Calculations on the (10-10) surface of NaRhS2 in P-3m1 (9.3 Å film) with rev-vdW-DF2 yield an ionization potential (IP) of 4.86 eV.

With r²SCAN+D3(BJ), we obtain for a 2D slab of monoclinic HfZr3S8 in P2/m, No. 10 (2-layer slab) an ionization potential (IP) of 6.75 eV.

Calculations on monoclinic BaAg2SiSe2Te2(100) in C2, No. 5 (3.7 Å thin film) with DFT-PBEsol yield an ionization potential (IP) of 5.32 eV.

With TASK, we obtain for monoclinic AlNbO4(001) in P2/c, No. 13 (7.3 Å thin film) an ionization potential (IP) of 6.72 eV.

Calculations on rhombohedral Mg2Zn3STe4(11-20) in R3m, No. 160 (6.4 Å thin film) with DFT (LDA) yield an ionization potential (IP) of 5.42 eV.

With DFT-HSE06, we obtain for the (010) surface of Rb2MgZn2Se4 in C2/m (8.0 Å film) an ionization potential (IP) of 5.04 eV.

Calculations on triclinic Pb2CdS2Se(010) in P1, No. 1 (8.4 Å thin film) with GAM yield an ionization potential (IP) of 4.87 eV.

With MS0, we obtain for rhombohedral KTaO3(10-11) in R-3, No. 148 (13.6 Å thin film) an ionization potential (IP) of 5.94 eV.

With r²SCAN+D3(BJ), we obtain for a sheet of tolbachite (CuCl2) in C2/m (2 layers) an ionization potential (IP) of 7.09 eV.

Calculations on monoclinic RbSbO2(001) in C2/c, No. 15 (9.3 Å thin film) with BEEF-vdW yield an ionization potential (IP) of 4.55 eV.

With DFT (LDA), we obtain for monoclinic Rb2TiBr4I2(110) in C2/m, No. 12 (12.4 Å thin film) an ionization potential (IP) of 6.05 eV.

With r²SCAN+rVV10, we obtain for the (11-20) surface of GaAl3P2As2 in P3m1 (9.8 Å film) an ionization potential (IP) of 5.69 eV.

Calculations on orthorhombic SnSi2Ge3(110) in Cmc2_1, No. 36 (H-terminated 7.9 Å slab) with DFT-r2SCAN yield an ionization potential (IP) of 4.85 eV.

Calculations on the (010) surface of SrSnS2 in P21/m (4.1 Å film) with DFT-r2SCAN yield an ionization potential (IP) of 4.59 eV.

With HSEsol, we obtain for orthorhombic TlF3(010) in Pnma, No. 62 (10.6 Å thin film) an ionization potential (IP) of 11.12 eV.

Calculations on the (100) surface of Sc2S3 in Fddd (3.7 Å film) with DFT (LDA) yield an ionization potential (IP) of 6.25 eV.